Calculated properties

According to r²SCAN+rVV10, KMnFeS3 in C2221 has a formation energy of -1.0 eV atom⁻¹.